formula, symmetry, system, functional, result
AlB2N3, "Imm2, no. 44", "-1.5% strain along [010], no Poisson relaxation", LAK, strain energy 4.081 meV atom⁻¹; longitudinal stress in uniaxial tension (+) or compression (−) -10.96 GPa
Li2MgZnN2, R3m, +4.5% shear strain between [11-20] and [1-100], rMS-RPBEl, strain energy 5.422 meV atom⁻¹; τ 3.704 GPa
ordered HgS0.25Se0.25Te0.5, "I-42m, no. 121", -1.2% [110] uniaxial strain, BEEF-vdW, strain energy 0.489 meV atom⁻¹; longitudinal stress in uniaxial tension (+) or compression (−) -0.386 GPa
Sc2O2S, "P-3m1, no. 164", (0001) plane strained biaxially by +1.5%, DFT (PBEsol), strain energy 4.647 meV atom⁻¹; avg. in-plane stress (+ = tension) 3.840 GPa